Calculated properties

## Y5Cl (No. 164)
r2SCAN results
calculated band gap Eg: 0.00 eV

## Ge impurity in Al13Ga35N48 strained by +1.35%
HSE (32% exact exchange) results
energy above the strain-free binary end members: 4 meV per cation